{"compound": "Cd1 Pb4 S5(100)", "space_group": "Immm, orthorhombic", "system": "8.2 Å slab", "method": "revTPSS", "remark": "doubtful: the cells may differ in a second way, such as a distortion that only some of them made, so their differences needn't come from the stated change", "computed lowest direct band-gap energy E_dir [eV]": 1.482}
{"compound": "N2 Se1 Zr2", "space_group": "P6_3/mmc, hexagonal", "method": "hybrid DFT (HSE06)", "computed lowest direct band-gap energy E_dir [eV]": 2.480}
{"compound": "WZ AlAs(11-20)", "system": "14.0 Å slab", "method": "HSE06@PBE", "computed lowest direct band-gap energy E_dir [eV]": 2.442, "observed": "bulk AlAs (F-43m): smallest direct gap 3.13 eV (Gamma-Gamma)"}
{"compound": "Rb3HCl2", "space_group": "P-3m1", "system": "(10-10) surface, 11.7 Å film", "method": "DFT (r2SCAN)", "computed lowest direct band-gap energy E_dir [eV]": 3.291}
{"compound": "Ba2 H1 P1 Pd1", "space_group": "P2_1/m, monoclinic", "method": "hybrid DFT (HSE06)", "computed lowest direct band-gap energy E_dir [eV]": 1.178}
{"compound": "Cu1 Mg1 P2 Y1(11-20)", "space_group": "P3m1, trigonal", "system": "12.0 Å slab", "method": "r2SCAN+D3(BJ)", "computed lowest direct band-gap energy E_dir [eV]": 1.239}
{"compound": "KCaAs", "space_group": "P4/nmm", "method": "HSE03", "computed lowest direct band-gap energy E_dir [eV]": 2.047}
{"compound": "N1 Nb1", "space_group": "I4_1md, tetragonal", "method": "DFT (LDA)", "computed lowest direct band-gap energy E_dir [eV]": 0.608}
{"compound": "Cl2 O4 Sr1", "space_group": "Ccce, orthorhombic", "system": "sheet, 2 monolayers", "method": "r2SCAN+rVV10", "computed lowest direct band-gap energy E_dir [eV]": 3.233}
{"compound": "Ag1 Au1 Br4 Cl2 Cs2(100)", "space_group": "I4/mmm, tetragonal", "system": "11.3 Å slab", "method": "hybrid DFT (HSE06)", "computed lowest direct band-gap energy E_dir [eV]": 1.950}
{"compound": "ordered Mg0.2Cd0.8Se(010)", "space_group": "Cm, monoclinic", "system": "6.4 Å slab", "method": "hybrid DFT (HSE06)", "computed lowest direct band-gap energy E_dir [eV]": 2.552}
{"compound": "I1 Na2 O6 Sc1(11-20)", "space_group": "R-3, rhombohedral", "system": "8.2 Å slab", "method": "DFT (LDA)", "computed lowest direct band-gap energy E_dir [eV]": 0.735}
{"compound": "K3Cl2I", "space_group": "P-3m1", "system": "(11-20) surface, 11.4 Å film", "method": "rVV10", "computed lowest direct band-gap energy E_dir [eV]": 3.278}
{"compound": "Au1 Ba2 N1(11-20)", "space_group": "R-3m, rhombohedral", "system": "14.0 Å slab", "method": "HSE12s+SOC", "computed lowest direct band-gap energy E_dir [eV]": 1.011}
{"compound": "In1 O3 Si1(11-20)", "space_group": "P-31m, trigonal", "system": "7.1 Å slab", "method": "hybrid DFT (HSE06)", "computed lowest direct band-gap energy E_dir [eV]": 3.753}
{"compound": "Cl1 F2 Ge1 Rb1(010)", "space_group": "P2_1/m, monoclinic", "system": "9.0 Å slab", "method": "SG4", "computed lowest direct band-gap energy E_dir [eV]": 3.648}